First-principles data

Task: estimate the ωB97X-D3(BJ) result for the gas-phase ligand exchange Cu(acac)2 + SiH2I2 → Cu(acac)I + SiH2IOC(CH3)(CHC(CH3)(O)) (acac: acetylacetonate).
Answer: distance between the Cu and O atoms of the reacting bond in the first reactant 1.92 Å, Mayer bond order of the reacting Cu-O bond in the first reactant 1.16, Hirshfeld atomic charge on copper in reactant 1 0.65 e, d(Si–I) of the reacting bond in the second reactant 2.41 Å, Mayer bond order of the reacting Si-I bond in the second reactant 1.18 and Hirshfeld charge at the Si center of the second reactant 0.24 e

Q: What does ωB97X-D3(BJ) give for the gas-phase ligand exchange Cu(dmap)2 + SiH(CH3)3 → CuH(dmap) + Si(CH3)3(OCH(CH2N(CH3)2)(CH3)) (dmap: 1-dimethylamino-2-propoxide)?
A: The distance between the Cu and O atoms of the reacting bond in the first reactant is 1.88 Å, the Mayer bond order of the reacting Cu-O bond in the first reactant is 1.17, the Hirshfeld atomic charge on copper in reactant 1 is 0.57 e, the d(Si–H) of the reacting bond in the second reactant is 1.49 Å, the Mayer bond order of the reacting Si-H bond in the second reactant is 0.94 and the Hirshfeld charge at the Si center of the second reactant is 0.36 e.